First-principles data

Task: estimate the PET-MAD-S 1.6+D3(BJ) (machine-learned potential) result for Ga7AlAs7Sb [R3m].
Answer: volume 23.2 Å³/atom

Task: estimate the r²SCAN result for orthorhombic Ag2 S2 Sn1 Te1 [Cmc21].
Answer: volume 27.3 Å³/atom

Q: What does HSE06 give for trigonal Al1 As2 In3 P2 [P3m1] (-4.5% uniaxial strain along [1-100], other dimensions held)?
A: The mean distance to the nearest neighbour is 2.488 Å, the shortest distance from P to its first shell of neighbours is 2.417 Å and the longest distance from P to its first shell of neighbours is 2.547 Å.

Task: estimate the r²SCAN result for trigonal Mg1 Mn2 P2 [P-3m1] (remark: doubtful).
Answer: bulk modulus 68 GPa

Task: estimate the r²SCAN result for monoclinic Ag2 Ga2 Ge1 O6 [C2/m] (at 3 GPa) (remark: without LO-TO splitting).
Answer: top optical phonon 683 cm-1

Q: What does SevenNet-l3i5 (machine-learned potential) give for tetragonal Ag1 C2 Cs1 [P4/mmm]?
A: The shear modulus (Hill average) is 13.83 GPa, the Young's modulus (Hill average) is 35.59 GPa, the elastic constant C11 is 31.85 GPa, the elastic constant C12 is 14.35 GPa, the elastic constant C13 is 2.35 GPa and the elastic constant C33 is 208.2 GPa.

Q: What does r²SCAN give for tetragonal Br2 Fr1 Na2 O1 Rb1 [I4mm]?
A: The volume is 30.3 Å³/atom.

Q: What does PBEsol give for Ba2SrCaO4 [P2/m]?
A: The static permittivity is 52.4.